At the PW6B95-D3(BJ)//ωB97X-D3(BJ) level, the gas-phase protolysis AlH2(C2H5) + H2 → AlH3 + C2H6 shows a molar reaction enthalpy ΔrH at T = 298 K of -23.2 kJ mol⁻¹.

At the r2SCAN-D4//ωB97X-D3(BJ) level, the gas-phase protolysis GeCl4 + CH3CH2OH → GeCl3OCH2CH3 + HCl shows a molar reaction enthalpy ΔrH at T = 298 K of 12.6 kJ mol⁻¹.

At the CCSD(T)//ωB97X-D3(BJ) level, the homogeneous gas reaction in which MoI4 oxidatively adds H2 to afford MoH2I4 (remark: the same calculation in ωB97M-V missed its lab check on transition metals' reaction enthalpies) shows a molar reaction enthalpy ΔrH at T = 298 K of 89.7 kJ mol⁻¹.

According to ωB97M-V//ωB97X-D3(BJ), the ligand-exchange pathway from SiBr4 + AlI3 to SiBr3I + AlBrI2 in the gas phase (remark: not checked against measurements) has a molar reaction enthalpy ΔrH at T = 298 K of 1.9 kJ mol⁻¹, a Gibbs free energy of reaction at 100 °C and 1 bar of -5.9 kJ mol⁻¹, a Gibbs free energy of reaction at 200 °C and 1 bar of -8.0 kJ mol⁻¹, a Gibbs free energy of reaction at 300 °C and 1 bar of -9.9 kJ mol⁻¹ and a Gibbs free energy of reaction at 400 °C and 1 bar of -11.9 kJ mol⁻¹.

According to PW6B95-D3(BJ)//ωB97X-D3(BJ), the gas-phase protolysis Zr(OH)2Cl2 + H2O → Zr(OH)3Cl + HCl (remark: the same calculation in ωB97M-V missed its lab check on transition metals' reaction enthalpies) has a molar reaction enthalpy ΔrH at T = 298 K of 31.6 kJ mol⁻¹.

At the r2SCAN-D4//ωB97X-D3(BJ) level, the protonolysis reaction TiHI3(g) + H2(g) → TiH2I2(g) + HI(g) (remark: the same calculation in ωB97M-V missed its lab check on transition metals' reaction enthalpies) shows a molar reaction enthalpy ΔrH at T = 298 K of 192.1 kJ mol⁻¹.

According to PBE0-D3(BJ)//ωB97X-D3(BJ), the gas-phase ligand exchange MgCp2 + Al(CH3)3 → Mg(CH3)Cp + Al(CH3)2Cp (remark: not checked against measurements) has a molar reaction enthalpy ΔrH at T = 298 K of 76.2 kJ mol⁻¹.

At the r2SCAN-D4//ωB97X-D3(BJ) level, the insertion RuCl4(g) + SiF2(g) → Ru(SiClF2)Cl3(g) (remark: the same calculation in ωB97M-V missed its lab check on transition metals' reaction enthalpies; a ground state's spin is unsure) shows a molar reaction enthalpy ΔrH at T = 298 K of -287.1 kJ mol⁻¹.

According to r2SCAN-D4//ωB97X-D3(BJ), the protonolysis reaction Mo(OH)3F3(g) + H2O(g) → Mo(OH)4F2(g) + HF(g) (remark: the same calculation in ωB97M-V missed its lab check on transition metals' reaction enthalpies) has a molar reaction enthalpy ΔrH at T = 298 K of 28.7 kJ mol⁻¹.

At the ωB97M-V//ωB97X-D3(BJ) level, the gas-phase silylation Ni(acac)2 + SiH2Cl2 → Ni(SiHCl2)(acac) + Hacac (Hacac: acetylacetone (enol), acac: acetylacetonate) (remark: not checked against measurements; a ground state's spin is unsure; an atom bridges the metal and another atom in the product) shows a molar reaction enthalpy ΔrH at T = 298 K of 136.5 kJ mol⁻¹, a Gibbs free energy of reaction at 100 °C and 1 bar of 136.1 kJ mol⁻¹, a Gibbs free energy of reaction at 200 °C and 1 bar of 135.9 kJ mol⁻¹, a Gibbs free energy of reaction at 300 °C and 1 bar of 135.6 kJ mol⁻¹ and a Gibbs free energy of reaction at 400 °C and 1 bar of 135.4 kJ mol⁻¹.

According to CCSD(T)//ωB97X-D3(BJ), the protolytic ligand substitution of SnCl4(g) with (CH3)2NNH2(g) that produces Sn(CH3N(CH3)NH)Cl3(g) and releases HCl(g) has a molar reaction enthalpy ΔrH at T = 298 K of 50.8 kJ mol⁻¹.

According to PBE0-D3(BJ)//ωB97X-D3(BJ), the protonolysis reaction W(OH)3Br2(g) + H2O(g) → W(OH)4Br(g) + HBr(g) (remark: the same calculation in ωB97M-V missed its lab check on transition metals' reaction enthalpies; strong spin-orbit coupling is left out) has a molar reaction enthalpy ΔrH at T = 298 K of 19.7 kJ mol⁻¹.

At the CCSD(T)//ωB97X-D3(BJ) level, the ligand-exchange pathway from Ta(CH3)2Cl3 + Al(CH3)3 to Ta(CH3)3Cl2 + Al(CH3)2Cl in the gas phase (remark: not checked against measurements) shows a molar reaction enthalpy ΔrH at T = 298 K of -19.7 kJ mol⁻¹.

According to CCSD(T)//ωB97X-D3(BJ), the protonolysis reaction MoOCl3I(g) + HI(g) → MoOCl2I2(g) + HCl(g) (remark: the same calculation in ωB97M-V missed its lab check on transition metals' reaction enthalpies) has a molar reaction enthalpy ΔrH at T = 298 K of -8.0 kJ mol⁻¹.

At the ωB97M-V//ωB97X-D3(BJ) level, the gas-phase protolysis Ti(CH3)2Cp2 + HCOOH → Ti(HCOO)(CH3)2Cp + CpH (remark: this method missed its lab check on transition metals' reaction enthalpies) shows a molar reaction enthalpy ΔrH at T = 298 K of -5.9 kJ mol⁻¹, a Gibbs free energy of reaction at 100 °C and 1 bar of -14.7 kJ mol⁻¹, a Gibbs free energy of reaction at 200 °C and 1 bar of -17.1 kJ mol⁻¹, a Gibbs free energy of reaction at 300 °C and 1 bar of -19.5 kJ mol⁻¹ and a Gibbs free energy of reaction at 400 °C and 1 bar of -21.9 kJ mol⁻¹.

At the PW6B95-D3(BJ)//ωB97X-D3(BJ) level, the gas-phase protolysis Ti(N(CH3)2)2Cl2 + CH3OH → Ti(N(CH3)2)2(CH3O)Cl + HCl (remark: the same calculation in ωB97M-V missed its lab check on transition metals' reaction enthalpies) shows a molar reaction enthalpy ΔrH at T = 298 K of 19.4 kJ mol⁻¹.

At the CCSD(T)//ωB97X-D3(BJ) level, the gas-phase protolysis Sn(CH3)4 + HCOOH → Sn(HCOO)(CH3)3 + CH4 shows a molar reaction enthalpy ΔrH at T = 298 K of -93.9 kJ mol⁻¹.

According to PBE0-D3(BJ)//ωB97X-D3(BJ) (ωB97X-V for some structures), the gas-phase ligand exchange Ru(Me-amd)2(CO)2 + AlCl3 → Ru(Me-amd)Cl(CO)2 + Al(Me-amd)Cl2 (Me-amd: N,N'-dimethylacetamidinate) (remark: not checked against measurements) has a molar reaction enthalpy ΔrH at T = 298 K of -45.2 kJ mol⁻¹.

At the PBE0-D3(BJ)//ωB97X-D3(BJ) level, the ligand-exchange pathway from Co(CH2CHCH2)(CO)3 + AlH(CH3)2 to CoH(CO)3 + Al(CH2CHCH2)(CH3)2 in the gas phase (remark: not checked against measurements) shows a molar reaction enthalpy ΔrH at T = 298 K of 46.8 kJ mol⁻¹.

According to CCSD(T)//ωB97X-D3(BJ), the homogeneous gas reaction in which CoCl2 oxidatively adds CH3OH to afford CoH(CH3O)Cl2 (remark: the same calculation in ωB97M-V missed its lab check on transition metals' reaction enthalpies; a large T1 diagnostic; a species has a lower, rearranged form; a species is a high-lying doublet, not what would really form) has a molar reaction enthalpy ΔrH at T = 298 K of 166.1 kJ mol⁻¹.

According to PW6B95-D3(BJ)//ωB97X-D3(BJ), the insertion MoCl5(g) + GeH2(g) → Mo(GeH2Cl)Cl4(g) (remark: the same calculation in ωB97M-V missed its lab check on transition metals' reaction enthalpies; the bond is only partly broken in the product) has a molar reaction enthalpy ΔrH at T = 298 K of -218.4 kJ mol⁻¹.

According to PW6B95-D3(BJ)//ωB97X-D3(BJ), the protonolysis reaction AlH(C2H5)2(g) + H2(g) → AlH2(C2H5)(g) + C2H6(g) has a molar reaction enthalpy ΔrH at T = 298 K of -23.5 kJ mol⁻¹.

At the PW6B95-D3(BJ)//ωB97X-D3(BJ) level, the gas-phase protolysis AlH(CH3)2 + PH3 → AlH(CH3)(PH2) + CH4 shows a molar reaction enthalpy ΔrH at T = 298 K of -52.7 kJ mol⁻¹.

At the r2SCAN-D4//ωB97X-D3(BJ) level, the abstraction Ti(CH3)Cl3(g) + SiH3(g) → Ti(CH3)Cl2(g) + SiH3Cl(g) (remark: the same calculation in ωB97M-V missed its lab check on transition metals' reaction enthalpies) shows a molar reaction enthalpy ΔrH at T = 298 K of -9.8 kJ mol⁻¹.